Q: What does LAK with a full core hole on r2SCAN geometries give for the mean spectrum of 8 random O atoms in amorphous InGaZnO$_{4}$ quenched at 3 K/ps (defect-free quenched configuration #1, spectral broadening 1 eV, measured ZnO peak used as the energy calibration standard) (remark: such values missed their lab check; a learned potential made the glass)?
A: The leading-edge position of the O K-edge XAS at σ$_{abs}$ = 0.25 Mb is 532.11 eV, the center of mass of the O K-edge XAS spectrum between 528 and 548 eV is 538.46 eV and the O K-edge NEXAFS peak energy (sole peak) is 534.3 eV.